At the r²SCAN level, the (0001) surface of Zr5CuBi3 in P63/mcm shows a work function of 3.3 eV.